TASK run on PbZn3S4 (space group I-42m) finished: computed E_g = 2.53 eV